a-InGaZnO$_4$ cooled at a rate of 270 × 10¹² K/s, H atom (of a hydroxyl; nearest O at 0.991 and 1.74 Å; its O has Zn at 2.07 Å (which has 4 O), In at 2.17 Å (6 O), In at 2.29 Å (6 O)) at interstitial H (charge -1; as a hydroxyl; nearest metals In at 2.5 Å, In at 2.5 Å, In at 2.8 Å, Zn at 2.8 Å and In at 3.0 Å) by HSE06 on r2SCAN geometries (remark: such values missed their lab check, which had only other elements; a learned potential made the glass; metals trap two of the electrons, and in HSE06 such forms are almost never as stable as charge +1) -> ²H quadrupole coupling C_Q (eQV_zz/h) 0.213 MHz, asymmetry parameter η of the electric field gradient tensor 0.04
am-Ga$_2$O$_3$, H atom (of a hydroxyl; nearest O at 0.978 and 1.80 Å; its O has Ga at 1.85 Å (which has 4 O), Ga at 2.10 Å (5 O)) at interstitial H (charge -1; as a hydroxyl; nearest metals Ga at 2.4 Å, Ga at 2.6 Å, Ga at 2.7 Å, Ga at 2.8 Å and Ga at 2.9 Å) by HSE06 on r2SCAN geometries (remark: such values missed their lab check, which had only other elements; a learned potential made the glass; metals trap two of the electrons, and in HSE06 such forms are almost never as stable as charge +1; includes a lasting rearrangement of the glass) -> ²H quadrupole coupling C_Q (eQV_zz/h) 0.247 MHz, asymmetry parameter η of the electric field gradient tensor 0.05
am-In$_2$O$_3$, H atom (neighbours In at 1.86 Å (which has 5 O), In at 2.34 Å (5 O); nearest O at 2.67 and 2.82 Å) at an O vacancy holding one H (charge +1; as H on metal; the missing O was bonded to 3 In; nearest metals In at 2.3 Å, In at 2.7 Å, In at 2.8 Å, In at 2.8 Å and In at 3.6 Å) by HSE06 on r2SCAN geometries (remark: such values missed their lab check, which had only other elements; a learned potential made the glass) -> ²H quadrupole coupling C_Q (eQV_zz/h) 0.037 MHz, asymmetry parameter η of the electric field gradient tensor 0.39
amorphous In-Ga oxide (In:Ga = 1:2), H atom (neighbours In at 1.83 Å (which has 4 O), Ga at 2.08 Å (4 O); nearest O at 2.44 and 2.71 Å) at an O vacancy holding one H (charge +1; as H on metal; the missing O was bonded to 1 In and 3 Ga; nearest metals Ga at 2.1 Å, Ga at 2.1 Å, In at 2.2 Å, Ga at 2.4 Å and Ga at 3.2 Å) by HSE06 on r2SCAN geometries (remark: such values missed their lab check, which had only other elements; a learned potential made the glass) -> ²H quadrupole coupling C_Q (eQV_zz/h) 0.052 MHz, asymmetry parameter η of the electric field gradient tensor 0.21
amorphous indium gallium zinc oxide with an atomic ratio of In:Ga:Zn = 1:3:6, H atom (neighbours Ga at 1.56 Å (which has 3 O), Zn at 2.20 Å (4 O); nearest O at 2.50 and 2.63 Å) at an O vacancy holding one H (charge -1; as H on metal; the missing O was bonded to 2 Ga and 2 Zn; nearest metals Ga at 1.8 Å, Ga at 2.2 Å, Zn at 2.4 Å, Zn at 2.6 Å and Zn at 2.9 Å) by HSE06 on r2SCAN geometries (remark: such values missed their lab check, which had only other elements; a learned potential made the glass; metals trap two of the electrons, and in HSE06 such forms are almost never as stable as charge +1) -> ²H quadrupole coupling C_Q (eQV_zz/h) 0.076 MHz, asymmetry parameter η of the electric field gradient tensor 0.15
amorphous In-Zn oxide (In:Zn = 1:1), H atom (of a hydroxyl; nearest O at 0.973 and 2.19 Å; its O has In at 2.25 Å (which has 5 O), In at 2.31 Å (5 O), In at 2.50 Å (5 O)) at interstitial H (charge -1; as a hydroxyl; nearest metals In at 2.6 Å, Zn at 2.6 Å, In at 2.6 Å, Zn at 2.7 Å and In at 2.9 Å) by LAK on r2SCAN geometries (remark: such values missed their lab check, which had only other elements; a learned potential made the glass; it may ionize in a larger cell; metals trap two of the electrons, and in HSE06 such forms are almost never as stable as charge +1) -> ²H quadrupole coupling C_Q (eQV_zz/h) 0.278 MHz, asymmetry parameter η of the electric field gradient tensor 0.03
amorphous gallium-zinc oxide (1:5 Ga:Zn), H atom (of a hydroxyl; nearest O at 0.969 and 2.57 Å; its O has Zn at 2.01 Å (which has 4 O), Zn at 2.09 Å (4 O), Zn at 2.18 Å (4 O)) at interstitial H (charge +1; as a hydroxyl; nearest metals Zn at 2.6 Å, Zn at 2.7 Å, Zn at 2.8 Å, Zn at 3.0 Å and Zn at 3.0 Å) by LAK on r2SCAN geometries (remark: such values missed their lab check, which had only other elements; a learned potential made the glass; includes a lasting rearrangement of the glass) -> ²H quadrupole coupling C_Q (eQV_zz/h) 0.293 MHz, asymmetry parameter η of the electric field gradient tensor 0.02
amorphous indium gallium zinc oxide with an atomic ratio of In:Ga:Zn = 1:1:2, H atom (neighbours Zn at 1.67 Å (which has 3 O), In at 1.88 Å (4 O); nearest O at 2.71 and 2.73 Å) at interstitial H (charge -1; as H on metal; nearest metals Zn at 1.7 Å, In at 1.9 Å, Zn at 2.7 Å, Ga at 2.9 Å and Zn at 3.4 Å) by HSE06 on r2SCAN geometries (remark: such values missed their lab check, which had only other elements; a learned potential made the glass; usually not the lowest form at this charge; includes a lasting rearrangement of the glass) -> ²H quadrupole coupling C_Q (eQV_zz/h) 0.064 MHz, asymmetry parameter η of the electric field gradient tensor 0.28
amorphous In-Ga-Zn oxide (In:Ga:Zn = 5:1:3), H atom (of a hydroxyl; nearest O at 0.982 and 1.88 Å; its O has In at 2.20 Å (which has 6 O), In at 2.29 Å (5 O)) at interstitial H (charge -1; as a hydroxyl; nearest metals In at 2.5 Å, In at 2.6 Å, In at 2.6 Å, In at 2.7 Å and Zn at 3.4 Å) by DFT-r2SCAN (remark: such values missed their lab check, which had only other elements; a learned potential made the glass; it may ionize in a larger cell; metals trap two of the electrons, and in HSE06 such forms are almost never as stable as charge +1; includes a lasting rearrangement of the glass) -> ²H quadrupole coupling C_Q (eQV_zz/h) 0.242 MHz, asymmetry parameter η of the electric field gradient tensor 0.08
amorphous In-Ga-Zn oxide (In:Ga:Zn = 1:3:2), H atom (of a hydroxyl; nearest O at 0.993 and 1.66 Å; its O has Ga at 1.91 Å (which has 4 O), Ga at 1.95 Å (4 O)) at interstitial H (charge +1; as a hydroxyl; nearest metals Ga at 2.4 Å, Ga at 2.5 Å, Ga at 2.5 Å, Ga at 2.7 Å and In at 3.2 Å) by DFT-r2SCAN (remark: such values missed their lab check, which had only other elements; a learned potential made the glass) -> ²H quadrupole coupling C_Q (eQV_zz/h) 0.207 MHz, asymmetry parameter η of the electric field gradient tensor 0.11
amorphous indium gallium zinc oxide with an atomic ratio of In:Ga:Zn = 2:2:1, H atom (of a hydroxyl; nearest O at 0.971 and 2.12 Å; its O has Zn at 2.02 Å (which has 4 O), Ga at 2.03 Å (5 O), In at 2.30 Å (6 O)) at interstitial H (charge +1; as a hydroxyl; nearest metals Ga at 2.4 Å, In at 2.5 Å, Ga at 2.5 Å, Zn at 2.6 Å and Ga at 2.9 Å) by HSE06 on r2SCAN geometries (remark: such values missed their lab check, which had only other elements; a learned potential made the glass) -> ²H quadrupole coupling C_Q (eQV_zz/h) 0.276 MHz, asymmetry parameter η of the electric field gradient tensor 0.06
amorphous indium gallium zinc oxide with an atomic ratio of In:Ga:Zn = 4:2:3, H atom (neighbours In at 1.84 Å (which has 6 O), In at 1.87 Å (5 O); nearest O at 2.73 and 2.74 Å) at an O vacancy holding one H (charge -1; as H on metal; the missing O was bonded to 2 In and 1 Ga; nearest metals In at 1.9 Å, In at 2.1 Å, Ga at 2.9 Å, In at 3.1 Å and Ga at 3.2 Å) by LAK on r2SCAN geometries (remark: such values missed their lab check, which had only other elements; a learned potential made the glass; it may ionize in a larger cell; metals trap two of the electrons, and in HSE06 such forms are almost never as stable as charge +1; includes a lasting rearrangement of the glass) -> ²H quadrupole coupling C_Q (eQV_zz/h) 0.070 MHz, asymmetry parameter η of the electric field gradient tensor 0.19
amorphous In-Zn oxide (In:Zn = 5:1), H atom (of a hydroxyl; nearest O at 0.971 and 2.20 Å; its O has Zn at 2.01 Å (which has 4 O), In at 2.12 Å (5 O)) at interstitial H (charge -1; as a hydroxyl; nearest metals Zn at 2.4 Å, Zn at 2.5 Å, In at 2.7 Å, In at 2.7 Å and In at 3.5 Å) by LAK on r2SCAN geometries (remark: such values missed their lab check, which had only other elements; a learned potential made the glass; it may ionize in a larger cell; metals trap two of the electrons, and in HSE06 such forms are almost never as stable as charge +1; includes a lasting rearrangement of the glass) -> ²H quadrupole coupling C_Q (eQV_zz/h) 0.280 MHz, asymmetry parameter η of the electric field gradient tensor 0.03
amorphous indium gallium zinc oxide with an atomic ratio of In:Ga:Zn = 2:1:2, H atom (of a hydroxyl; nearest O at 0.984 and 2.00 Å; its O has Zn at 2.04 Å (which has 4 O), In at 2.23 Å (5 O), In at 2.41 Å (4 O)) at interstitial H (charge -1; as a hydroxyl; nearest metals Zn at 2.6 Å, In at 2.7 Å, In at 2.7 Å, Zn at 2.9 Å and In at 2.9 Å) by DFT-r2SCAN (remark: such values missed their lab check, which had only other elements; a learned potential made the glass; it may ionize in a larger cell; metals trap two of the electrons, and in HSE06 such forms are almost never as stable as charge +1) -> ²H quadrupole coupling C_Q (eQV_zz/h) 0.246 MHz, asymmetry parameter η of the electric field gradient tensor 0.03
amorphous indium-zinc oxide (1:2 In:Zn), H atom (of a hydroxyl; nearest O at 1.007 and 1.55 Å; its O has Zn at 1.90 Å (which has 4 O), Zn at 2.05 Å (4 O)) at interstitial H (charge -1; as a hydroxyl; nearest metals Zn at 2.3 Å, Zn at 2.4 Å, Zn at 2.5 Å, In at 2.8 Å and Zn at 3.0 Å) by LAK on r2SCAN geometries (remark: such values missed their lab check, which had only other elements; a learned potential made the glass; metals trap two of the electrons, and in HSE06 such forms are almost never as stable as charge +1) -> ²H quadrupole coupling C_Q (eQV_zz/h) 0.169 MHz, asymmetry parameter η of the electric field gradient tensor 0.09
amorphous indium gallium zinc oxide with an atomic ratio of In:Ga:Zn = 4:1:1, H atom (neighbours In at 1.81 Å (which has 4 O), In at 2.02 Å (5 O), In at 2.40 Å (5 O); nearest O at 2.42 and 2.56 Å) at interstitial H (charge -1; as H on metal; nearest metals In at 1.8 Å, In at 2.0 Å, In at 2.4 Å, In at 3.2 Å and In at 3.6 Å) by LAK on r2SCAN geometries (remark: such values missed their lab check, which had only other elements; a learned potential made the glass; the structure isn't a minimum in HSE06; usually not the lowest form at this charge; includes a lasting rearrangement of the glass) -> ²H quadrupole coupling C_Q (eQV_zz/h) 0.067 MHz, asymmetry parameter η of the electric field gradient tensor 0.32